DD-PBE0 gives cubic SeF₆ [Im3̄m, cubic] (pressure: 8 GPa) a theoretical minimum direct band gap of 11.10 eV. DFT (PBEsol) predicts that tetragonal MgGa₂Se₄ [P4̄2m, tetragonal] (remark: doubtful) has a mean clamped-ion dielectric constant of 6.983 and a directionally averaged long-wavelength refractive index of 2.643. DFT (PBEsol) predicts that orthorhombic Si₂CSn [Fmm2, orthorhombic] (remark: without LO-TO splitting) has a top zone-centre optical mode of 685 cm^-1. DFT (PBEsol) predicts that tetragonal BSi₂As [I4̄2d, tetragonal] ((001) in-plane biaxial strain of -0.75%) has a total energy per atom referenced to zero strain of 1.368 meV per atom and an average in-plane normal stress (+ tensile, − compressive) of -1.678 GPa.